Simulation summary

Compound; Symmetry; Theory; Remark; Formation energy referenced to the P2/m phases of Mg2PbSnS4 and Zn2PbSnS4 [meV atom⁻¹]
MgZnPbSnS4; P2/m; DFT-r2SCAN; doubtful: the cell and its end members may not have kept one structure; 5.843